Calculated properties

compound & space group & method & result \\
\hline
orthorhombic La4AsP3 & Cmmm, orthorhombic & r2SCAN+rVV10 & elastic stiffness constant C44 35.4 GPa; elastic stiffness constant C55 73.2 GPa; elastic stiffness constant C66 35.5 GPa \\
triclinic C27H29NO6S & P1, triclinic & r2SCAN+rVV10 & elastic stiffness constant C45 1.1 GPa; elastic stiffness constant C46 1.2 GPa; elastic stiffness constant C56 0.3 GPa \\
HfTa2Ir9 & P4/mmm & r²SCAN & elastic stiffness constant C11 534 GPa; elastic stiffness constant C12 233 GPa; elastic stiffness constant C13 231 GPa; elastic stiffness constant C33 530 GPa; elastic stiffness constant C44 255 GPa; elastic stiffness constant C66 261 GPa \\
perovskite CdVO3 & Pnma, orthorhombic & r2SCAN+U & elastic stiffness constant C11 326 GPa; elastic stiffness constant C12 142 GPa; elastic stiffness constant C13 163 GPa; elastic stiffness constant C22 310 GPa; elastic stiffness constant C23 116 GPa; elastic stiffness constant C33 329 GPa \\
triclinic CdVF6 & P-1, triclinic & r2SCAN+U & elastic stiffness constant C45 -3.4 GPa; elastic stiffness constant C46 -4.1 GPa; elastic stiffness constant C56 -11.2 GPa \\
monoclinic Zn2PdF8 & C2/m, monoclinic & r²SCAN & elastic stiffness constant C44 25.4 GPa; elastic stiffness constant C55 14.1 GPa; elastic stiffness constant C66 19.7 GPa; elastic stiffness constant C15 10.3 GPa; elastic stiffness constant C25 -3.6 GPa; elastic stiffness constant C35 -1.5 GPa \\
tetragonal YIr2GaSi & P4/nmm, tetragonal & r²SCAN & elastic stiffness constant C11 231 GPa; elastic stiffness constant C12 164 GPa; elastic stiffness constant C13 143 GPa; elastic stiffness constant C33 241 GPa; elastic stiffness constant C44 57.2 GPa; elastic stiffness constant C66 84.4 GPa \\
rhombohedral LiMn3(HSeO3)6(SeO3)2 & R-3, rhombohedral & r2SCAN+U & elastic stiffness constant C11 82.8 GPa; elastic stiffness constant C12 23.9 GPa; elastic stiffness constant C13 15.6 GPa; elastic stiffness constant C33 64.3 GPa; elastic stiffness constant C44 18.4 GPa; elastic stiffness constant C14 -5.4 GPa \\
tetragonal La2TiPd3Ge4 & P-4m2, tetragonal & r²SCAN & elastic stiffness constant C11 160 GPa; elastic stiffness constant C12 78.9 GPa; elastic stiffness constant C13 93.7 GPa; elastic stiffness constant C33 152 GPa; elastic stiffness constant C44 48.8 GPa; elastic stiffness constant C66 36.9 GPa \\
monoclinic SnS2O6F2 & P2_1/c, monoclinic & r2SCAN+rVV10 & elastic stiffness constant C44 13.2 GPa; elastic stiffness constant C55 11.9 GPa; elastic stiffness constant C66 12.8 GPa; elastic stiffness constant C15 -2.1 GPa; elastic stiffness constant C25 3.1 GPa; elastic stiffness constant C35 -12.5 GPa \\
orthorhombic SrAg3Zn2 & Cmcm, orthorhombic & r²SCAN & elastic stiffness constant C44 24.9 GPa; elastic stiffness constant C55 21.4 GPa; elastic stiffness constant C66 10.5 GPa \\
monoclinic Ho2OsGe2 & C2/m, monoclinic & r²SCAN & elastic stiffness constant C44 59.0 GPa; elastic stiffness constant C55 56.6 GPa; elastic stiffness constant C66 75.7 GPa; elastic stiffness constant C15 -9.6 GPa; elastic stiffness constant C25 0.3 GPa; elastic stiffness constant C35 16.0 GPa \\